DFT results

GGA-PBEsol predicts that CoPdZrSi$_2$ (#22) has a formation energy from the elements of -0.8 eV/atom. r²SCAN+D3(BJ) gives TiMo$_2$S$_8$ (#164) (lattice fixed to that of ZrMo$_2$S$_8$) a calculated bandgap of 0.4 eV.